Simulation summary

HfZrTi2O8 (Imm2) by DFT-PBEsol → hole eff. mass (directional harmonic avg.) 2.142 m_0
ordered AlAs0.5Sb0.5 (No. 160), (0001) biaxial strain, ε∥ = +1.5%, ε⊥ = 0 by PBE+D3 → lowest zone-centre optic mode frequency (negative when imaginary) 62.41 cm⁻¹
Al6WNb (No. 123) by DFT-r2SCAN → mean density of states in a window of roughly ±0.2 eV centred on EF 0.367 states/eV per atom
potassium cadmium trichloride (No. 221) by DFT-PBE → electron effective mass m* 0.25 m_0